compound	symmetry	theory	remark	E$_{f}$ [eV/atom]
VZrS$_{3}$Se	Pm, No. 6	r²SCAN	doubtful: it includes the strain energy of another functional's geometry	-1.30